* Ca2C3 (Pnnm): GGA-PBEsol transverse wave speed c$_T$ in a polycrystalline solid 2.341 km/s, Θ$_D$ (elastic) 309.5 K
* FHLa$_2$SeTe (Imm2): PET-MAD-S 1.6 (machine-learned potential) transverse wave speed c$_T$ in a polycrystalline solid 2.445 km/s, Θ$_D$ (elastic) 287.9 K
* Ba$_4$S$_5$Se (Cm): GGA-PBEsol transverse wave speed c$_T$ in a polycrystalline solid 1.905 km/s, Θ$_D$ (elastic) 207.6 K
* BeCuGaTe3 (Cm): GGA-PBEsol transverse wave speed c$_T$ in a polycrystalline solid 2.287 km/s, Θ$_D$ (elastic) 259.1 K